Computed values

When a C atom (in C4H10Al; bonded to 2 H, C and Al; one of 2 alike) of the adsorbed product of the step O-H* + AlEt3 → O-AlEt2* + C2H6 on amorphous HfO2 with 6.7 OH per nm² (coverage 0.84 per nm²) is calculated with HSE06 ΔSCF on r²SCAN+rVV10 geometries (remark: its lab check passed, but had no case like this; one small patch, and a learned potential made the glass; the product may have lower forms), the C 1s binding energy (referenced to the vacuum level of the adsorbate-free surface, calibrated to one measured line) is 287.61 eV. We ran HSE06 ΔSCF on r²SCAN+rVV10 geometries on a C atom (in a molecule with no bond to the surface; bonded to 3 H and C; one of 2 alike) of intact adsorbed iPrOH on OH- and H-passivated Si(100)-2×1 (one of each per dimer, OH lining one side of the row and H the other) (areal coverage of 0.85 per square nanometer) and found that its C 1s binding energy (referenced to the vacuum level of the adsorbate-free surface, calibrated to one measured line) is 289.39 eV. When a C atom (bonded to 3 H and C) of intact adsorbed MeCHO on adsorbate-free Ru(0001) (areal coverage of 0.99 per square nanometer) is calculated with r²SCAN ΔSCF on r²SCAN+rVV10 geometries (remark: at best metastable, as a reacted form is lower), the C 1s binding energy (referenced to the Fermi level, calibrated to one measured line) is 284.53 eV. When a C atom (bonded to 3 H and Si; one of 3 alike) of intact adsorbed SiMe3(OH) on non-crystalline Al2O3 carrying 7.2 OH per nm² of surface (areal coverage of 0.90 per square nanometer) is calculated with PBEsol ΔSCF on r²SCAN+rVV10 geometries (remark: its lab check passed, but had no case like this; one small patch, and a learned potential made the glass; the surface is metastable, as it has a lower form), the C 1s binding energy (referenced to the vacuum level of the adsorbate-free surface, calibrated to one measured line) is 290.10 eV. We ran r²SCAN ΔSCF on r²SCAN+rVV10 geometries on a C atom (in C2H6NSi; bonded to 2 H, N and Si) of the adsorbed product of the step O-SiH(NMe2)2* → O-SiH(NMeCH2)* + HNMe2 (earlier: SiH(NMe2)3 binds at O-H and loses NMe2 as HNMe2) on α-cristobalite SiO2(101) surface with 4.9 single silanol groups per nm² (areal coverage of 0.61 per square nanometer) (remark: its lab check passed, but had no case like this; the product may have lower forms) and found that its C 1s binding energy (referenced to the vacuum level of the adsorbate-free surface, calibrated to one measured line) is 290.70 eV. We ran RPBE ΔSCF on r²SCAN+rVV10 geometries on a C atom (bonded to 3 H and N) of intact adsorbed MeNH2 on adsorbate-free Cu(111) (areal coverage of 1.14 per square nanometer) (remark: its lab check passed, but had no case like this) and found that its C 1s binding energy (referenced to the Fermi level, calibrated to one measured line) is 285.99 eV. We ran r²SCAN ΔSCF on r²SCAN+rVV10 geometries on a C atom (bonded to 3 H and Si; one of 3 alike) of intact adsorbed SiMe3Cl on adsorbate-free Rh(111) (areal coverage of 1.01 per square nanometer) (remark: its lab check passed, but had no case like this; at best metastable, as a reacted form is lower; the hole is probably overscreened in this small cell) and found that its C 1s binding energy (referenced to the Fermi level, calibrated to one measured line) is 284.08 eV. When a C atom (bonded to 3 H and C; one of 2 alike) of intact adsorbed iPrOH on adsorbate-free W(110) (areal coverage of 0.88 per square nanometer) is calculated with PBEsol ΔSCF on r²SCAN+rVV10 geometries (remark: its lab check passed, but had no case like this; the hole is probably overscreened in this small cell), the C 1s binding energy (referenced to the Fermi level, calibrated to one measured line) is 285.34 eV. When a C atom (bonded to H and 2 N) of intact adsorbed 1,2,4-triazole on bare Mo(110) (coverage 0.89 per nm²) is calculated with PBEsol ΔSCF on r²SCAN+rVV10 geometries (remark: its lab check passed, but had no case like this), the C 1s binding energy (referenced to the Fermi level, calibrated to one measured line) is 285.84 eV. We ran RPBE ΔSCF on r²SCAN+rVV10 geometries on a C atom (bonded to 3 H and C) of intact adsorbed EtSH on adsorbate-free Ir(111) (areal coverage of 0.98 per square nanometer) (remark: its lab check passed, but had no case like this) and found that its C 1s binding energy (referenced to the Fermi level, calibrated to one measured line) is 284.53 eV. We ran PBEsol ΔSCF on r²SCAN+rVV10 geometries on a C atom (in C3H9Si; bonded to 3 H and Si; one of 3 alike) of reacted SiMe3Cl (split into C3H9Si (on O) and Cl (on In)) on clean (111) facet of bixbyite-structured In2O3 (areal coverage of 0.56 per square nanometer) (remark: its lab check passed, but had no case like this; other products may be lower) and found that its C 1s binding energy (referenced to the vacuum level of the adsorbate-free surface, calibrated to one measured line) is 288.79 eV. We ran PBEsol ΔSCF on r²SCAN+rVV10 geometries on a C atom (bonded to 3 H and C; one of 3 alike) of intact adsorbed GaEt3 on a-Si3N4 surface at coverages of 4.3 nm⁻² for NH2 and 4.3 nm⁻² for NH (areal coverage of 0.86 per square nanometer) (remark: its lab check passed, but had no case like this; one small patch, and a learned potential made the glass; the surface is metastable, as it has a lower form) and found that its C 1s binding energy (referenced to the vacuum level of the adsorbate-free surface, calibrated to one measured line) is 288.66 eV. When a C atom (in C10H9Ru; bonded to 2 C and Ru, and to Pt of the surface) of the adsorbed product of the step RuCp2 → C10H9Ru* + H* (RuCp2 dissociates at a C-H bond of a ring) on adsorbate-free Pt(111) (areal coverage of 0.94 per square nanometer) is calculated with PBEsol ΔSCF on r²SCAN+rVV10 geometries (remark: its lab check passed, but had no case like this; the program warned about the relaxation's electronic state; the product may have lower forms), the C 1s binding energy (referenced to the Fermi level, calibrated to one measured line) is 284.46 eV. When a C atom (bonded to 2 H, C and In, and to Zn of the surface) of intact adsorbed InEt3 on bare a-InGaZnO4 (areal coverage of 0.86 per square nanometer) is calculated with HSE06 ΔSCF on r²SCAN+rVV10 geometries (remark: its lab check passed, but had no case like this; one small patch, and a learned potential made the glass; at best metastable, as a reacted form is lower), the C 1s binding energy (referenced to the vacuum level of the adsorbate-free surface, calibrated to one measured line) is 289.70 eV. We ran PBEsol ΔSCF on r²SCAN+rVV10 geometries on a C atom (bonded to 3 H and C) of intact adsorbed Si(nPr)Cl3 on bare (100) face of TiN (areal coverage of 0.86 per square nanometer) (remark: its lab check passed, but had no case like this; at best metastable, as a reacted form is lower; a bond of the surface opens; the hole is probably overscreened in this small cell) and found that its C 1s binding energy (referenced to the Fermi level, calibrated to one measured line) is 285.86 eV. We ran RPBE ΔSCF on r²SCAN+rVV10 geometries on a C atom (bonded to 3 H and N; one of 4 alike) of intact adsorbed SiMe2(NMe2)2 on bare C54-TiSi2(001) (coverage 0.64 per nm²) (remark: its lab check passed, but had no case like this; the thin slab distorts; the surface is metastable, as it has a lower form) and found that its C 1s binding energy (referenced to the Fermi level, calibrated to one measured line) is 286.22 eV. When a C atom (bonded to 2 H, O and C) of intact adsorbed EtOH on adsorbate-free Co(0001) (areal coverage of 1.19 per square nanometer) is calculated with RPBE ΔSCF on r²SCAN+rVV10 geometries, the C 1s binding energy (referenced to the Fermi level, calibrated to one measured line) is 286.50 eV. We ran RPBE ΔSCF on r²SCAN+rVV10 geometries on a C atom (bonded to 3 H and C; one of 2 alike) of gaseous diethylamine (HNEt2) (isolated molecule) and found that its C 1s binding energy (referenced to the vacuum level, calibrated to one measured line) is 290.51 eV and its ΔBE(C 1s) vs. gas-phase CH4 (reference C bonded to 4 H) is -0.33 eV. When a C atom (bonded to H, 2 C and Zn; one of 2 alike) of gaseous diisopropylzinc (Zn(iPr)2) (free molecule) is calculated with HSE06 ΔSCF on r²SCAN+rVV10 geometries (remark: its lab check passed, but lacked some of these elements), the C 1s binding energy (referenced to the vacuum level, calibrated to one measured line) is 289.45 eV and the ΔBE(C 1s) vs. gas-phase CH4 (reference C bonded to 4 H) is -1.39 eV. When a C atom (bonded to 3 H and N; one of 2 alike) of gaseous 1-dimethylamino-2-methyl-2-propanol (Hdmamp) (free molecule) is calculated with RPBE ΔSCF on r²SCAN+rVV10 geometries, the C 1s binding energy (referenced to the vacuum level, calibrated to one measured line) is 291.30 eV and the ΔBE(C 1s) vs. gas-phase CH4 (reference C bonded to 4 H) is 0.46 eV. We ran PBEsol ΔSCF on r²SCAN+rVV10 geometries on a C atom (in C2H6GaO; bonded to 2 H, C and Ga) of the adsorbed product of the step O-GaEt2* + H2O → O-GaEt(OH)* + C2H6 (earlier: GaEt3 binds at O-H and loses Et as C2H6) on hydroxylated (0001) surface of wurtzite ZnO with 5.6 bridging OH groups per nm² (areal coverage of 0.92 per square nanometer) (remark: its lab check passed, but had no case like this; the slab has an unscreened polarization field; the slab's own field lowers the top's lines by roughly 0.2 eV against the substrate's; the product may have lower forms) and found that its C 1s binding energy (referenced to the vacuum level of the adsorbate-free surface, calibrated to one measured line) is 287.69 eV.